crystal	symmetry	experiment	theory	result
LiHfTiO₄	Imma, #74	-	r2SCAN	density ρ 5.95 g/cm³; E_compound − E_competing phases 107 meV/atom; cohesive energy of the solid 6.60 eV per atom
CrSBr	P42/mmc	CrSBr (Pmmn): density 4.099 g/cm³ (single crystal, 294 K, X-ray density, single-crystal X-ray diffraction)	PBE	density ρ 4.13 g/cm³; E_compound − E_competing phases 46 meV/atom; cohesive energy of the solid 3.58 eV per atom
SrSiF₆	R-3m, #166	-	r2SCAN	density ρ 4.10 g/cm³; E_compound − E_competing phases -106 meV/atom; cohesive energy of the solid 5.28 eV per atom
Ba₂AgCoS₄	P2₁/m, #11	-	r2SCAN+rVV10	density ρ 4.89 g/cm³; E_compound − E_competing phases 57 meV/atom; cohesive energy of the solid 4.49 eV per atom; total DOS at the Fermi energy 0.60 per eV per atom